DFT results

Crystal & Symmetry & Functional & Result \\
\hline
LuCoC & P4$_{2}$/mmc & DFT (r2SCAN) & mean Bader basin volume (Lu) 13.6 Å³; mean Bader basin volume (Co) 16.0 Å³; mean Bader basin volume (C) 13.2 Å³ \\
Ti$_{4}$V$_{3}$Co$_{5}$ & Amm2 & DFT (r2SCAN) & mean Bader basin volume (Ti) 10.5 Å³; mean Bader basin volume (V) 12.2 Å³; mean Bader basin volume (Co) 15.2 Å³ \\
La2Ni16In & R3m & DFT (r2SCAN) & resistivity times mean free path along worst axis 20.3 ×10⁻¹⁶ Ω m²; spin polarisation of current 55 % \\
Ni$_{4}$Rh$_{3}$B$_{4}$ & Immm & DFT (r2SCAN) & elastic constant (C11) 393 GPa; elastic constant (C12) 202 GPa; elastic constant (C13) 236 GPa; elastic constant (C22) 394 GPa; elastic constant (C23) 231 GPa; elastic constant (C33) 407 GPa \\